{"compound": "RhPtCa2O6", "space_group": "C2/m, #12", "method": "PBEsol+U", "electronic dielectric constant": 12.0, "ionic contribution to the dielectric constant": 7.45, "n": 3.47, "double refraction": 2.135, "optical reflectivity at photon energies below Eg": 0.305, "electronic polarizability αe [Å³ per formula unit]": 20.8}
{"compound": "SnGaInO5", "space_group": "P2/m, #10", "system": "electron transport", "method": "r²SCAN + SOC", "thermoelectric power at 600 K and a carrier density of 1e+18 cm⁻³ [μV K⁻¹]": -408, "thermoelectric power at 600 K and a carrier density of 1e+19 cm⁻³ [μV K⁻¹]": -217, "thermoelectric power at 600 K and a carrier density of 1e+20 cm⁻³ [μV K⁻¹]": -73}
{"compound": "GaAgTeS", "space_group": "Cc, #9", "method": "r²SCAN+rVV10 and r²SCAN", "average ħω_LO [meV]": 29}
{"compound": "Ge3Sb2O9", "space_group": "P63/m", "method": "r²SCAN and r²SCAN+rVV10", "maximum polar-mode LO frequency ωLO [cm-1]": 928}